Computed values

At the LAK on r²SCAN geometries level, a Ga atom (bonded to 5 O at 1.89 to 2.04 Å) in amorphous In-Ga-Zn oxide (In:Ga:Zn = 1:4:1) (defect-free, quenched sample 2) (remark: such values missed their lab check; a learned potential made the glass) shows a ⁷¹Ga quadrupolar coupling constant C_Q of -10.5 MHz.